Simulation summary

r2SCAN meta-GGA run on amorphous In-Ga-Zn oxide (In:Ga:Zn = 4:1:1), 48 In atoms, defect-free, quenched sample 6 (remark: not checked against measurements; a learned potential made the glass) finished: standard deviation of per-atom In 1s binding-energy shifts in the initial-state approximation = 0.31 eV, most negative deviation of the initial-state indium 1s binding energy from its mean = -0.65 eV, maximum initial-state In 1s binding-energy shift relative to the mean over these atoms = 0.65 eV